Simulation summary

Formula & Case & Functional & Remark & log10(net TOF / s⁻¹) at 250 °C, without competing reactions & log10(net TOF / s⁻¹) at 400 °C, without competing reactions & log10(net TOF / s⁻¹) at 550 °C, without competing reactions \\
\hline
amorphous SiO2 with 4.1 OH/nm² & reaction O-H* + MoO2Cl2 → O-MoO2Cl* + HCl at a full inhibitor layer of 1,2,4-triazole (bound by triazole + OH* → C2H2N3* + H2O; 3.4 per nm²), 1.45 nm² slab cell, gas phase at 10 Pa & transition-state theory on r2SCAN+rVV10 & not checked against measurements; one patch of a glass that a learned potential made; the slab has a lower form; with estimated vibrations & -14.9 & -11.7 & -9.5 \\